DFT (r2SCAN) gives NaCl in Fm-3m (in shear on (111) along [11-2], other stresses relaxed) (remark: past the first instability in r2SCAN) a volume change (at 28% shear strain) of 7.0 %, a volume change (at 31.5% shear strain) of 9.1 %, a volume change (at 35% shear strain) of 11.3 %, a volume change (at 38.5% shear strain) of 13.7 %, a volume change (at 42% shear strain) of 16.4 % and a volume change (at 45.5% shear strain) of 19.4 %.

PBEsol ΔSCF on r2SCAN+rVV10 geometries gives a C atom (bonded to 3 H and N; one of 8 alike) of intact adsorbed Ti(NMe2)4 on clean GaN(10-10) surface (surface coverage 1.01 nm⁻²) (remark: its lab check passed, but had no case like this; partly dissociated, with a bond stretched by over 18%) a core-level C 1s binding energy (from the vacuum level of the adsorbate-free surface, calibrated to one measured line) of 290.56 eV.

PBEsol on HSE06 geometries predicts that the Al-Si pair (Al_Ge–Si_Ge) in α-quartz GeO2 in P3121 (+1 charge state, S = 1, near-C1 symmetry) has a net spin on all the Al atoms of -0.01 electrons, a net spin on all the Ge atoms of -0.02 electrons, a net spin on all the O atoms of 2.04 electrons and a net spin on all the Si atoms of -0.01 electrons.

DFT (r2SCAN) gives migration of the Sb interstitial in tetragonal HfSiO4 in I41/amd (path: the lowest for long-range travel along one line, charge -1) (remark: a rival form or path lies close; it may have changed its form; not checked against measurements) a migration barrier at -2% biaxial strain in the (001) plane of 0.734 eV.

rev-vdW-DF2 gives the reaction MoCp2Cl2* → MoCp2Cl* + Cl* on Mo(110) precovered with 11.4 H per nm² (1.75 nm² cell) (remark: this method missed its lab check on clean surfaces' barriers; an adsorbed state may be short-lived) an activation barrier from the adsorbed reactant of 0.03 eV.

RPBE//r2SCAN+rVV10 gives the ligand transfer O* + COF2 → O-COF* + F*, which hands F to a top Sn atom (originally bonded to 5 O) on bare rutile SnO2(110) (1.29 nm² cell) (remark: not checked against measurements; sensitive to the slab's thickness) an adsorption energy before reaction (negative if bound) of -0.43 eV and a reaction energy (from the separated reactants to the product) of -1.37 eV.

DFT (r2SCAN) gives vacancy-assisted Ti migration in tetragonal Al3Ru2 in I4/mmm (occupying the Ru lattice site, associated with a missing Ru atom) (remark: not checked against measurements; a structure wasn't relaxed in its final electronic state; an upper bound; activation energies built on it missed their lab check) a migration barrier (within the (001) plane) of 3.13 eV, a upper bound on the migration barrier (in all three dimensions) of 8.08 eV and a top of the highest hop in which the guest moves (above the lowest guest-vacancy pair) of 1.88 eV.

HISS gives substitutional N on the O site in amorphous Ga-Zn-O (Ga:Zn = 1:2) (mean across sites, E_F at CBM, reservoirs ½N2 and ½O2) (remark: a learned potential made the glass; not checked against measurements, and a related check on crystals missed) a formation energy (charge +1) of 6.60 eV and a formation energy (charge -1) of 3.30 eV.

DFT (r2SCAN) gives a Ga atom (bonded to 4 O; 3.94 Å from the defect) at an O vacancy holding two H (charge +2; as one H on metal and a hydroxyl; the missing O was bonded to 3 Ga; nearest metals Ga at 1.9 Å, Ga at 1.9 Å, Ga at 3.1 Å, Ga at 3.8 Å and Ga at 3.9 Å) in a-In-Ga-O (cation ratio In:Ga = 1:5) (remark: not checked against measurements; a learned potential made the glass; without the cell's charged background, about 0.2 eV higher per unit of positive charge; with the core hole its sign may differ) an initial-state Ga 1s binding-energy shift (relative to its element's mean in the defect-free film) of -0.28 eV and an initial-state Ga 1s binding-energy shift (relative to the same atom without the defect) of 0.02 eV.

DFT (r2SCAN) gives an O atom (bonded to 1 In, 1 Ga and 1 Zn; to 1 In and 2 Zn without the defect; 3.28 Å from the defect) at an O vacancy (charge 0; the missing O was bonded to 2 In and 1 Ga; nearest metals In at 1.5 Å, In at 2.0 Å, Ga at 2.1 Å, Ga at 3.2 Å and Zn at 3.4 Å) in In-Ga-Zn oxide (amorphous, 2:1:2 metal atomic ratio) (remark: such values missed their lab check; a learned potential made the glass) a quadrupole coupling C_Q of ¹⁷O of 3.58 MHz and a field-gradient asymmetry η of 0.87.

optB86b-vdW on r2SCAN geometries gives migration of the Zn interstitial in cubic Ta in Im-3m (remark: not checked against measurements; activation energies built on it missed their lab check) a migration barrier (in all three dimensions) of 0.22 eV.

hybrid DFT (HSE06) predicts that interstitial Mg in wurtzite ZnO in P63mc (charge +2) has a distance from Mg to O (the nearest O) of 1.93 Å, a distance from Mg to O (the 2nd to 3rd nearest O) of 2.11 Å, a distance from Mg to O (the 4th to 5th nearest O) of 2.19 Å, a distance from Mg to Zn (the 2 nearest Zn) of 2.52 Å and a distance from Mg to Zn (the 3rd nearest Zn) of 2.55 Å.

r2SCAN-D4/SMD//B3LYP-D4 gives the breaking of the Ti-O bond by H3PO4(aq) in titanium silicate modeled as the cluster Ti(OH)3-OSi(OH)3 (pathway with the entering group first bound to the metal, at 1 M etchant with 3 more explicit waters) (remark: this method missed its lab check; includes the metal's uptake of water; the metal may hold too few waters; forms with a further bridge, which can be much lower, were left out) a Gibbs energy of the third intermediate relative to the separated reactants (with the bond whole and a new group other than water on the metal, 25 °C) of -16.7 kJ/mol, a Gibbs energy of the fourth transition state relative to the separated reactants (Ti-O breaks, 25 °C) of -2.3 kJ/mol and a Gibbs energy of the product complex relative to the separated reactants (25 °C) of -26.5 kJ/mol.

HISS predicts that H_i defect in amorphous In-W oxide, cation ratio In:W = 5:1 (mean across samples) (remark: a learned potential made the glass; not checked against measurements; single trapped electrons weren't searched, and may be lower in hybrids) has a transition level below conduction band (+1/-1, between each charge's most stable site, counting only the hydride at -1) of -0.36 eV and a transition level below conduction band (+1/-1, between each charge's most stable site) of -0.01 eV.

LAK on r2SCAN geometries gives an O atom (bonded to 1 In, 1 Ga and 2 Zn; 3.13 Å from the defect) at an O vacancy holding two H (charge 0; as two H on metals; the missing O was bonded to 1 Ga and 3 Zn; nearest metals Ga at 1.6 Å, Zn at 2.1 Å, Zn at 2.2 Å, Zn at 2.7 Å and Zn at 3.4 Å) in amorphous In-Ga-Zn oxide (In:Ga:Zn = 1:3:6) (remark: such values missed their lab check; a learned potential made the glass) a quadrupole coupling C_Q of ¹⁷O of 3.45 MHz.

DFT (r2SCAN) predicts that a N-on-O substitution in o-HfO2 in Pca21 (O site surrounded by 4 Hf atoms averaging 2.18 Å away, m_tot(q = +5) = 0 μB, m_tot(q = +4) = 1 μB, q = +5 not in its ground-state configuration) (remark: it has rearranged away from the named sites; one charge is never the lowest (negative U); an unsure charge correction; one charge would lose its carrier to a band; a lower structure may be missing; such values missed their lab check) has an effective phonon energy (charge +5, along the +5/+4 configuration coordinate) of 24 meV, a relaxation energy (charge +4, from the geometry of charge +5) of 1.14 eV, a Huang Rhys factor (charge +4, from the geometry of charge +5) of 33, an effective phonon energy (charge +4, along the +5/+4 configuration coordinate) of 29 meV and an emission width at 0 K (electron capture at charge +5) of 0.54 eV.

r2SCAN ΔSCF on HSE06 geometries gives a Si atom (bonded to 1 H at 1.48 Å, 2 Si at 2.32 to 2.33 Å and 1 Ge at 2.38 Å; bonded to the added H; 1.6 Å into the Si0.75Ge0.25 from the Si0.75Ge0.25/SiO2 interface at the channel's upper face) at a Si vacancy with added 2 H (charge -1; spin moment 1 μB; 2.5 Å into the Si0.75Ge0.25 from the Si0.75Ge0.25/SiO2 interface at the channel's upper face) in a stack of HfO2/SiO2 gate stack on Si0.75Ge0.25(001) biaxially strained to Si (remark: atoms' shifts narrowly missed their lab check; one small model of the interface; the alloy is an ordered stand-in; the mean of any spin-split line; the frozen core made Si's shifts 12% too large in test molecules) a core-level Si 2p binding-energy shift (relative to the same atom without the defect) of -0.31 eV.

DFT-PBEsol predicts that tetragonal (P42/nmc) ZrO2 doped with 6.25 at.% Sn (cation basis) (coherent with the (001) plane of the polar phase at -2% biaxial strain, in its own most stable orientation, one SQS supercell (Zr30Sn2O64)) (remark: the same calculation in r2SCAN+rVV10 missed its lab check) has an energy relative to the polar Pca21 film of 17.6 meV per formula unit.

DFT (r2SCAN) gives dissolved Ca in Zr in P63/mmc (remark: this method missed its lab check on differences between solutes) an equilibrium activation energy of diffusion by vacancies, from its most stable site of 2.85 eV.

PBEsol on rescaled r2SCAN geometries gives a self-supporting film (orientation (112), thickness 1.41 nm) of tetragonal HfAl3 in I4/mmm (D0_22 structure, 6 atomic layers thick) (remark: this method missed its lab check on elements' work functions) a work function of 4.03 eV.

LAK on r2SCAN geometries predicts that an O atom (bonded to 4 In; 3.11 Å from the defect) at interstitial H (charge +1; as a hydroxyl; nearest metals In at 2.6 Å, In at 2.6 Å, In at 2.6 Å, In at 2.8 Å and Zn at 2.8 Å) in a-In-Zn-O (cation ratio In:Zn = 5:1) (remark: such values missed their lab check; a learned potential made the glass; includes a lasting rearrangement of the glass) has a quadrupole coupling C_Q of ¹⁷O of 2.69 MHz.

DFT-PBEsol gives random substitution of ruthenium by niobium in hexagonal Ru in P63/mmc (defect-to-lattice-site ratio 3.1:100) a shortest distance from Nb to the nearest Nb of 2.75 Å, a shortest distance from Nb to the nearest Ru of 2.60 Å and a shortest distance from Ru to the nearest Ru of 2.58 Å.

RPBE//rev-vdW-DF2 predicts that the reaction ScCp2Cl* → Sc(cyclo[CCHCHCHCH])CpCl* + H* on Al/Sc-terminated Al3Sc(111) precovered with 10.3 Sc per nm² (lateral cell area: 2.03 nm²) (remark: the program warned about an electronic state; an adsorbed state may be short-lived; it may split as it lands; the surface itself rearranges) has an activation barrier from the adsorbed reactant of 0.54 eV.

r2SCAN+rVV10 predicts that the reaction N-H* + Al(NMe2)3 → N-Al(NMe2)2* + HNMe2 (first ligand exchange) on NH2/NH-terminated β-Si3N4(0001) (6.0 and 6.0 nm⁻², respectively) (lateral cell size 1.50 nm²) (remark: this method missed its lab check on barriers; the path ends above the lowest product, and the step's own rise may be far lower) has an overall barrier (largest rise from any state to a later one, desorption included) of 1.62 eV.

BEEF-vdW on rev-vdW-DF2 geometries gives an ordered monolayer of the sulfonic acid C10H5F17O3S (R-SO3H → RSO3* + ½ H2, R = 1H,1H,2H,2H-perfluorodecyl) on bare Pt(111) surface (remark: not checked against measurements; a small difference, which magnifies errors; at one density or more, includes a rearrangement of the surface) a reaction energy per added molecule (on going from 3.00 to 3.75 per nm², negative if favourable) of -0.8 eV.

hybrid DFT (HSE06) predicts that O on N's site next to Si on B's site in BN in F-43m (charge +1, spin 1/2, about Cs symmetry, nucleus: N with 4 B at 1.51 to 1.57 Å, 1.51 Å from the atom with the most spin, mean of 2 alike) (remark: this charge is never the stable one) has a net p spin on the atom (in its PAW sphere) of 0.009 electrons.

PBEsol on r2SCAN geometries gives vanadium in place of an titanium atom in amorphous Ti42Si8N50 (sample mean, one value per site) (remark: not checked against measurements; a learned potential made the glass; sites were chosen for an easy hop of the host's atom) a binding energy to a neighbouring Ti vacancy (positive if they attract) of 0.10 eV.

transition-state theory with Eckart tunneling on ωB97M-V//ωB97X-D3(BJ) predicts that the protolytic elimination of HF from MoF5 + CH3OH to form Mo(CH3O)F4 in the gas phase (remark: this method missed its lab check on rates; overstated, as the saddle lies below the reactants) has a log10 of the rate constant in cm³ molecule⁻¹ s⁻¹ (100 °C, high-pressure limit) of -12.1, a log10 of the rate constant in cm³ molecule⁻¹ s⁻¹ (200 °C, high-pressure limit) of -12.6, a log10 of the rate constant in cm³ molecule⁻¹ s⁻¹ (300 °C, high-pressure limit) of -12.9 and a log10 of the rate constant in cm³ molecule⁻¹ s⁻¹ (400 °C, high-pressure limit) of -13.1.

B3LYP-D4/C-PCM gives aqueous Hf-O scission with HF2⁻ as the etching species (HfF3-OHf(OH)3 cluster for HfO2) (pathway with the entering group first bound to the metal, at 1 M etchant with 3 more explicit waters) (remark: this method missed its lab check; the metal has fewer neighbors than in many solids, so may react far more easily than its film; the metal may hold too few waters; ωB97M-V's barriers on metals are below measured ones; forms with a further bridge, which can be much lower, were left out) a Gibbs energy rise at 25 °C (between the two points that set ωB97M-V's barrier) of 65.8 kJ/mol.

RPBE gives one adsorbed Nb atom on an Ag(100) substrate (remark: the same calculation in r2SCAN+rVV10 missed its lab check on barriers) a hopping diffusion barrier in the easiest direction of 0.591 eV and a barrier for exchange with a surface atom of 0.349 eV.

optB88-vdW on rev-vdW-DF2 geometries predicts that an ordered monolayer of the phosphonic acid C12H27O3P (R-PO(OH)2 → RPO3H* + H*, R = dodecyl, H* on a surface anion) on bare RuO2(110) (2.55 molecules per nm², 1 per cell) (remark: not checked against measurements; r2SCAN+rVV10's magnetism here may be an artefact; noisy by about 0.05 eV) has a work function of the uncoated surface of 5.75 eV.

DD-PBE0 on HSE06 geometries gives a Cr-on-Ti substitution in tetragonal TiSrO3 (charge -1, spin 3/2, about C1 symmetry, nucleus: Ti with 6 O at 1.86 to 2.05 Å, 3.84 Å from the atom with the most spin, mean of 3 alike) (remark: not checked against measurements; some of the distortion may be the host's own; its structure isn't quite that of the measured centre) a quadrupole coupling eQVzz/h of ⁴⁷Ti of 3.47 MHz.